Relaxed structures from a DFT study of a free-standing (110) film of 6 cation layers cut from tetragonal (P42/nmc) Hf0.5Zr0.5O2; indexed on a 3.6 × 3.6 × 5.2 Å cell, Hf and Zr in alternate planes, with 1 × (O replaced by 2 Cl) on each face per 26 Å² cell

They can include metastable forms, forms that only their symmetry keeps from distorting, and reference structures, such as a clean host or a free molecule. Many lattices were held, and may come from another functional. Learned potentials proposed many of the starting structures, and made any amorphous part.

A film (4 Cl, 6 Hf, 22 O and 6 Zr atoms), relaxed in r2SCAN+rVV10:
38
Lattice="5.0625 0 0 0 5.1806 0 0 0 30.2" pbc="T T F"
Cl 1.158 1.256 7.023
Cl 4.126 4.108 7.04
O 3.611 1.608 7.963
Zr 2.751 0.173 8.814
Hf 5.057 2.459 8.895
O 1.312 3.965 9.756
O 3.846 3.823 9.907
O 1.369 1.34 10.097
O 3.918 1.29 10.372
Hf 2.577 2.754 11.22
Zr 0.113 5.017 11.209
O 0.759 3.246 12.187
O 3.271 4.503 12.197
O 0.753 0.689 12.936
O 3.277 1.942 12.955
Zr 2.615 0.169 13.915
Hf 0.062 2.432 13.932
O 3.863 3.812 14.903
O 1.333 3.947 14.887
O 3.864 1.243 15.312
O 1.331 1.378 15.297
Hf 2.593 2.757 16.268
Zr 0.084 5.02 16.284
O 0.746 3.248 17.244
O 3.285 4.501 17.263
O 0.74 0.686 18.003
O 3.291 1.944 18.013
Zr 2.645 0.172 18.991
Hf 0.047 2.435 18.979
O 1.388 3.9 19.827
O 3.902 3.85 20.103
O 1.316 1.367 20.292
O 3.843 1.224 20.445
Hf 2.527 2.731 21.305
Zr 0.222 5.017 21.385
O 1.081 3.582 22.236
Cl 1.594 1.082 23.161
Cl 3.691 3.933 23.177

A film (4 Cl, 6 Hf, 22 O and 6 Zr atoms), relaxed in r2SCAN+rVV10:
38
Lattice="5.0625 0 0 0 5.1806 0 0 0 30.3" pbc="T T F"
Cl 4.099 4.355 6.988
Cl 1.044 1.553 7.089
O 1.673 4.063 7.977
Zr 2.441 0.376 8.835
Hf 0.229 3.198 8.89
O 3.885 1.76 9.788
O 3.872 4.341 9.914
O 1.361 1.863 10.119
O 1.315 4.48 10.362
Zr 4.931 0.558 11.228
Hf 2.736 3.093 11.227
O 3.958 2 12.431
O 3.69 4.595 12.391
O 1.503 3.338 12.818
O 1.098 0.789 12.871
Hf 0.197 2.337 14.012
Zr 2.468 4.983 13.983
O 3.82 3.502 15.006
O 3.833 0.97 15.175
O 1.266 3.816 15.206
O 1.297 1.195 15.41
Hf 2.587 2.506 16.393
Zr 5.025 4.875 16.423
O 3.258 4.271 17.336
O 0.823 3.082 17.503
O 3.391 1.619 18.016
O 0.77 0.47 18.14
Hf 0.104 2.197 19.145
Zr 2.558 5.089 19.073
O 3.83 3.621 19.929
O 1.344 3.654 20.264
O 3.854 0.973 20.403
O 1.337 1.118 20.556
Hf 2.716 2.48 21.435
Zr 5.029 4.77 21.506
O 4.217 3.297 22.326
Cl 3.662 0.827 23.294
Cl 1.595 3.676 23.312

A film (4 Cl, 6 Hf, 22 O and 6 Zr atoms), relaxed in r2SCAN+rVV10:
38
Lattice="5.0625 0 0 0 5.1806 0 0 0 32.4" pbc="T T F"
Cl 1.954 3.743 6.981
Cl 1.93 1.071 8.562
O 4.353 2.796 8.612
Zr 2.819 3.765 9.213
Hf 0.057 1.659 9.995
O 4.097 5.108 10.164
O 1.317 3.226 10.772
O 3.781 2.7 11.19
O 0.99 0.788 11.684
Zr 4.856 4.329 12.059
Hf 2.304 2.078 12.514
O 3.49 0.415 12.87
O 1.222 3.642 13.474
O 3.797 3.192 13.767
O 1.551 1.27 14.326
Zr 2.735 4.797 14.717
Hf 0.197 2.535 15.152
O 4.103 0.873 15.524
O 1.284 4.103 16.12
O 3.776 3.649 16.405
O 0.969 1.729 16.966
Zr 4.858 0.072 17.362
Hf 2.314 2.992 17.796
O 3.482 1.333 18.167
O 1.244 4.556 18.753
O 3.817 4.109 19.055
O 1.545 2.185 19.62
Zr 2.749 0.535 20.004
Hf 0.194 3.448 20.448
O 4.09 1.8 20.819
O 1.283 5.036 21.331
O 3.757 4.513 21.768
O 0.98 2.67 22.312
Zr 5.019 0.935 22.573
Hf 2.264 3.983 23.22
Cl 3.078 1.567 23.926
O 0.743 4.968 23.895
Cl 3.187 4.079 25.419
